DFT results

monoclinic OsBr6Cl2 (P2_1/c); r2SCAN+rVV10; formation enthalpy -0.24 eV/atom
trigonal Rb3K(SeO3)2 (P-3m1); DFT (r2SCAN); distance between the nearest selenium and oxygen atoms 1.69 angstrom; distance between the nearest potassium and oxygen atoms 2.65 angstrom; distance between the nearest rubidium and oxygen atoms 2.92 angstrom
rhombohedral ZnSnBiSb (R3m); r2SCAN+rVV10; mean Zn Bader volume 20.1 Å³; mean Sn Bader volume 32.0 Å³; mean Bi Bader volume 39.4 Å³; mean Sb Bader volume 38.4 Å³
Ba2Zn2Al3 (C2/m); DFT (r2SCAN); mean atomic volume 27.9 Å^3/atom